- K$_8$NaLi$_3$P$_4$ (No. 44): r2SCAN meta-GGA enthalpy of mixing ΔH$_{mix}$ from the P63/mmc end members K$_2$NaP and K$_2$LiP 5.610 meV atom⁻¹
- K$_8$Na$_3$LiP$_4$ (No. 44): HSE06 hybrid DFT (remark: doubtful: it includes the strain energy of another functional's geometry) enthalpy of mixing ΔH$_{mix}$ from the P63/mmc end members K$_2$NaP and K$_2$LiP 5.726 meV atom⁻¹